DFT results

Si2ON2 (Cmc21), hafnium-on-silicon substitution by r2SCAN with HSE06 band edges (remark: such peaks were too low in GaN) → peak emission energy E_em for hole capture at charge -2 (if radiative) 2.74 eV
clean Mo(110) vs. amorphous Ta2O5 with 4.7 OH/nm², initial uptake of MoCl5 after the inhibitor 3-hexyne (100 Pa; a full layer wherever it stays), at 10 Pa precursor by transition-state theory on optB88-vdW//r2SCAN+rVV10 (no better than guessing on published processes) (remark: r2SCAN+rVV10 missed its lab check on sticking probabilities; first steps on ideal surfaces, not a film's selectivity; one patch of a glass that a learned potential made; the slab has a lower form; this approach missed its lab check on selectivity; uptake on Mo(110) is rough; uptake on Ta2O5 may be too high) → log10[uptake rate on Mo(110) / uptake rate on Ta2O5] at 250 °C -0.8
amorphous indium gallium zinc oxide with an atomic ratio of In:Ga:Zn = 2:3:1, Zn atom (bonded to 4 O; 2.14 Å from the defect) at an O vacancy (charge 0; the missing O was bonded to 2 In, 1 Ga and 1 Zn; nearest metals Ga at 1.6 Å, In at 1.7 Å, Zn at 2.1 Å, In at 2.5 Å and In at 3.5 Å) by LAK on r2SCAN geometries (remark: such values missed their lab check; a learned potential made the glass) → ⁶⁷Zn quadrupolar coupling constant C_Q 32.4 MHz
monoclinic HfO2 (P21/c), interstitial O next to interstitial O, charge +1, at a 3-fold site of O, C1 symmetry, atom: the defect's O with the longer distance to its nearest O, with 1 O and 3 Hf as neighbours by DFT-r2SCAN → largest eigenvalue of the on-site force-constant matrix (all other atoms held fixed) 27.8 eV/Å², intermediate principal value of the onsite force-constant tensor Φ_ii (all other atoms clamped) 12.3 eV/Å², on-site force constant along the softest direction (all other atoms fixed) 4.85 eV/Å²